| formula | space group | theory | remark | result |
|---|---|---|---|---|
| As1 Co2 O6 Ta1 | P-3 | r2SCAN+U+rVV10 | the magnetic order is undecided | largest atomic moment 2.59 μB; magnetisation 0.00 T; lead of parallel spins over the best other order -1.9 meV per magnetic atom |
| F16 La16 Ni7 O24 V1 | P1 | r2SCAN+U | the magnetic order is undecided | largest atomic moment 1.69 μB; magnetisation 0.04 T; lead of parallel spins over the best other order -46 meV per magnetic atom |
| Cr12 Fe1 Si26 | I4/m | r2SCAN meta-GGA | the magnetic order is undecided | largest atomic moment 1.50 μB; magnetisation 0.04 T; size of the spin polarisation at Fermi level 67 %; lead of parallel spins over the best other order -11 meV per magnetic atom |
| Ca10 Co1 Cr9 O40 | I-4m2 | r2SCAN+U | the magnetic order is undecided | largest atomic moment 1.67 μB; magnetisation 0.04 T; lead of parallel spins over the best other order 0.0 meV per magnetic atom |